DFT results

When rhombohedral In₃Ga₄Sb₂As₅ (R3m, no. 160) is calculated with PET-OMAD-S (machine-learned potential), the B_0 is 52 GPa.
We ran PBEsol on CoNiAl (F-43m) and found that its volume is 13.3 Å³/atom.
When rhombohedral Zn₃InAlO₆ (R3m, no. 160) (+2% biaxial strain in the (0001) plane) is calculated with PBE, the volume is 12.2 Å³/atom.
When hexagonal zinc silicon nitride (P6̄m2, no. 187) (at 6 GPa) is calculated with PBE+D3(BJ), the cell length a is 3.116 Å, the c-axis length is 5.222 Å, the density is 4.595 g/cm³, the mean distance to the closest neighbouring atom is 1.799 Å, the shortest Zn–X distance (X in the first shell) is 1.799 Å and the longest Zn bond length in the first coordination shell is 1.799 Å.